Simulation summary

Formula & Space group & Theory & Remark & Enthalpy of formation [eV per atom] & measured \\
\hline
cubic HfCu$_4$Au intermetallic & F-43m & r2SCAN+rVV10 & - & -0.29 & - \\
Ca3SiO5 & P-43m & AM05 & doubtful: it includes the strain energy of another functional's geometry & -3.00 & Ca3SiO5 (phase not stated): formation enthalpy = -2931 kJ/mol, or -3.375 eV/atom (298 K) \\
W2NiPt & Pmmm & PBEsol & - & -0.09 & - \\
monoclinic LaPdGa intermetallic & C2/m & MS0 & doubtful: it includes the strain energy of another functional's geometry & -0.87 & - \\
tetragonal MgTaRu$_2$ intermetallic & P4/mmm & LDA & - & -0.31 & - \\
tetragonal TiHfCN & I-4m2 & MACE-MPA-0 (machine-learned potential) & - & -1.40 & - \\
orthorhombic ordered Sr$_{0.5}$Ca$_{0.5}$RuP & Imma & LDA & doubtful: it includes the strain energy of another functional's geometry & -0.87 & - \\
Sn2Cd2SeTe3 & R3m & rVV10 & - & -0.33 & - \\